Calculated properties

Formula  System  Theory  Remark  Result
hydroxylated hexagonal La2O3(0001) (10.0 OH/nm²)  RuO4 adsorbed, surface cell area 1.20 nm², p = 10 Pa  transition-state theory on HSE06-D3(BJ)//r²SCAN+rVV10  not checked against measurements; an electron probably moves on adsorption; its electronic state is in doubt; the slab has a lower form; the surface has many forms, and lower ones may exist  log₁₀ of the equilibrium fractional surface coverage of the undissociated molecule at 250 °C, reactions excluded -3.8
bare W(110)  reaction [C4H9S]* + MoO2(acac)2 → acac* + [C4H9S]MoO2(acac) (MoO2(acac)2 = bis(acetylacetonato)dioxomolybdenum) at a full inhibitor layer of butanethiol (bound by BuSH → C4H9S* + ½ H2; 6.1 per nm²), less one molecule per cell,, 1.48 nm² cell  r²SCAN+rVV10  not checked against measurements; from a constrained structure, not a true saddle; its electronic state is in doubt; the reference layer relaxed to a lower form  ΔETS (vs. separated reactants) 2.45 eV; barrier height measured from the adsorbed state 3.37 eV
amorphous TiO2 with 4.1 OH per nm², carrying the product of O-H* + Mo(MeCp)(CO)2(NO) → O-Mo(CO)2(NO)* + MeCpH  reaction Mo(CO)2(NO)* + H2 → MoH(CO)2(NO)* + H* (with that H on an atom that held the fragment), 1.46 nm² supercell  rev-vdW-DF2//r²SCAN+rVV10  not checked against measurements; one patch of a glass that a learned potential made  barrier height measured from the adsorbed state 0.97 eV; ΔETS (vs. separated reactants) 0.66 eV; reaction energy before product desorption, relative to the separated reactants -0.21 eV
Si(100)-2×1:H, with a single H on every dimer atom  reaction Si-H* + MoO2(acac)2 → Si-MoO2(acac)* + Hacac (MoO2(acac)2 = bis(acetylacetonato)dioxomolybdenum), 2.36 nm² supercell  ωB97M-V//r²SCAN+rVV10  r2SCAN+rVV10 missed its lab check on barriers  barrier height measured from the adsorbed state 2.40 eV; ΔETS (vs. separated reactants) 1.46 eV
a-SiO2 (4.1 OH/nm²)  dicarbonyl(methylcyclopentadienyl)(nitrosyl)molybdenum adsorbed on a full inhibitor layer of bis(dimethylamino)dimethylsilane (bound by SiMe2(NMe2)2 + H* → SiC4H12N* + C2H7N; 2.1 per nm²), less one molecule per cell,, 1.45 nm² supercell  transition-state theory on optB88-vdW//r²SCAN+rVV10  not checked against measurements; one patch of a glass that a learned potential made; the reference layer relaxed to a lower form; the slab has a lower form; with estimated vibrations  Arrhenius E_des for intact molecular desorption at 250 °C 0.90 eV; common logarithm of k_des in s⁻¹ for the molecularly adsorbed species leaving intact at 150 °C 7.1; common logarithm of k_des in s⁻¹ for the molecularly adsorbed species leaving intact at 250 °C 9.2; common logarithm of k_des in s⁻¹ for the molecularly adsorbed species leaving intact at 350 °C 10.6
bare TiN(100) slab  reaction [CH3O]* + Mo(CO)6 → [CH3O]Mo(CO)5* + CO at a full inhibitor layer of trimethoxy(propyl)silane (bound by Si(nPr)(OMe)3 → SiC5H13O2* + CH3O*; 1.7 per nm²), 1.78 nm² supercell  optB88-vdW//r²SCAN+rVV10  not checked against measurements; an unconfirmed saddle  ΔETS (vs. separated reactants) 0.43 eV; barrier height measured from the adsorbed state 1.14 eV
bare (0001) face of ruthenium  reaction [C5H6O2]H* + Ru(acac)2(CO)2 → [C5H6O2]Ru(acac)(CO)2* + Hacac (Ru(acac)2(CO)2 = bis(acetylacetonato)dicarbonylruthenium) at a full inhibitor layer of acetylacetone (enol) (bound by Hacac → C5H7O2* + ½ H2; 2.5 per nm²), surface cell area 1.57 nm², p = 10 Pa  transition-state theory on r²SCAN+rVV10  not checked against measurements; an unconfirmed saddle; with estimated vibrations  activation energy for reaction out of the adsorbed state from the Arrhenius equation at 250 °C 2.80 eV; lg(A/s⁻¹) for the forward reaction of the adsorbed reactant, T = 250 °C 13.1; log10 of the surface reaction rate constant relative to the adsorbed state, k in s⁻¹, T = 250 °C -13.9; log10(k_rev/s⁻¹) at 250 °C 6.5; log10 of the fraction of impinging molecules that react at 250 °C -21.8
bare (111) face of copper  reaction [C4H9S]* + Ru(dmpd)2 → dmpd* + [C4H9S]Ru(dmpd) (Ru(dmpd)2 = bis(2,4-dimethylpentadienyl)ruthenium) at a full inhibitor layer of butanethiol (bound by BuSH → C4H9S* + ½ H2; 6.1 per nm²), surface cell area 1.48 nm², p = 10 Pa  transition-state theory on rev-vdW-DF2//r²SCAN+rVV10  not checked against measurements; a surface atom is drawn up, over an unknown barrier; an inhibitor lifts off the surface, over an unknown barrier; from a constrained structure, not a true saddle; includes a rearrangement of the surface; the final products' energy is unknown; with estimated vibrations  log10 of the site-normalized net reaction rate in s⁻¹ at 150 °C, with competing channels neglected -37.8; log10 of the site-normalized net reaction rate in s⁻¹ at 250 °C, with competing channels neglected -30.7; log10 of the site-normalized net reaction rate in s⁻¹ at 350 °C, with competing channels neglected -25.9